Calculations on Ca$_\text{Sr}$ (next to 4 Rh and 4 Si) in Sr$_{2}$Rh$_{2}$GeSi in P4mm, No. 99 (1 in every 8 substituted) with HISS yield an average DOS within approximately ±0.4 eV of the Fermi level of 0.388 states/eV per atom.
Calculations on BaPd2AsSb in Fmmm with MS-PBEl yield an average DOS within approximately ±0.4 eV of the Fermi level of 0.409 states/eV per atom.
With HSE12s, we obtain for AuAg$_{2}$Sn in I$\bar{4}$m2, No. 119 an average DOS within approximately ±0.4 eV of the Fermi level of 0.206 states/eV per atom.
Calculations on Te$_\text{Se}$ in Y$_{3}$Se$_{2}$ in P$\bar{3}$m1, No. 164 (1 in every 14 substituted) with r²SCAN yield an average DOS within approximately ±0.4 eV of the Fermi level of 0.672 states/eV per atom.
Calculations on AuCu$_{2}$ in I4$_{1}$/amd, No. 141 with PBEsol yield an average DOS within approximately ±0.4 eV of the Fermi level of 0.285 states/eV per atom.
Calculations on Pd$_\text{Rh}$ in L12 NbRh$_{3}$ (dopant: Pd, 4.17%) with r²SCAN yield an average DOS within approximately ±0.4 eV of the Fermi level of 0.616 states/eV per atom.
Calculations on Ca$_{2}$GaBi$_{4}$ in I4/mmm, No. 139 with PBEsol (remark: doubtful) yield an average DOS within approximately ±0.4 eV of the Fermi level of 0.424 states/eV per atom.
With HSE06, we obtain for Au$_\text{Cu}$ in Zr$_{5}$CuSb$_{3}$ in P6$_{3}$/mcm, No. 193 (1 in every 4 substituted) an average DOS within approximately ±0.4 eV of the Fermi level of 0.435 states/eV per atom.
Calculations on neutral v$_\text{Ta}$ (site 1 of 2) in Ta$_{2}$Mo$_{3}$CrC$_{6}$ in P3m1, No. 156 (periodic cell with 48 atoms) with r2SCAN+SOC yield an average DOS within approximately ±0.4 eV of the Fermi level of 0.377 states/eV per atom.
Calculations on copper germanium telluride (Cu$_{2}$GeTe$_{3}$) in Cm, No. 8 with r2SCAN+rVV10 yield an average DOS within approximately ±0.4 eV of the Fermi level of 0.199 states/eV per atom.
Calculations on F$_\text{P}$ in molybdenum monophosphide (MoP) in P$\bar{6}$m2, No. 187 (dopant: F, 5.56%) with PBEsol yield an average DOS within approximately ±0.4 eV of the Fermi level of 0.476 states/eV per atom.
Calculations on neutral Pt$_\text{Ga}$ in Pt$_{2}$NiGa in P4/mmm, No. 123 (periodic cell with 32 atoms) with PBEsol yield an average DOS within approximately ±0.4 eV of the Fermi level of 0.911 states/eV per atom, a spin polarization around the Fermi energy of -19.03 %, a total magnetization of the cell of 5.912 μ_B and a largest on-site spin moment of 0.510 μ_B.
Calculations on Ga substituting for Zn (site 2 of 3) in La2Zn4Al3Si in C222 (1 in 12) with HSE06 yield an average DOS within approximately ±0.4 eV of the Fermi level of 0.216 states/eV per atom.
Calculations on V2Pt9Au in P4/mmm with v2-sregTM yield an average DOS within approximately ±0.4 eV of the Fermi level of 0.900 states/eV per atom, a spin polarization around the Fermi energy of 29.86 % and a largest on-site spin moment of 0.815 μ_B.
Calculations on ScIn$_{2}$Te$_{4}$ in C2/m, No. 12 with LDA yield an average DOS within approximately ±0.4 eV of the Fermi level of 0.455 states/eV per atom.
With SOGGA11, we obtain for a neutral Hf vacancy in Hf2TaNbC4 in R-3m (32-atom cell) an average DOS within approximately ±0.4 eV of the Fermi level of 0.228 states/eV per atom.